Computed values

## (110)-oriented tetragonal Al₅Ni₄Pt surface (P4/mmm, no. 123), 8.2-Å-thick slab
PBEsol results
WF: 4.81 eV

## modderite (cobalt arsenide), (001) surface plane, 8.8-Å-thick slab
LDA results
WF: 4.98 eV

## Ti5VN6 (C2/m), (100) surface, 18.8 Å film
r²SCAN+rVV10 results
WF: 2.94 eV

## Ni2AuSn (Fm-3m), (110) surface, 4.3 Å film
PBEsol results
WF: 4.76 eV

## (101̄0)-oriented rhombohedral CuAl surface (R3̄m, no. 166), 4.0-Å-thick slab
PBE results
WF: 4.38 eV

## (110)-oriented cubic scandium nitride surface, 4.7-Å-thick slab
PBEsol results
WF: 3.35 eV

## (100)-oriented tetragonal platinum dibismuthide surface (I4/mmm, no. 139), 5.1-Å-thick slab
PBE results
WF: 3.93 eV

## tantalum carbide, (110) slab, roughly 8 Å in thickness, outermost Ta sites occupied by W
PBEsol results
WF: 4.81 eV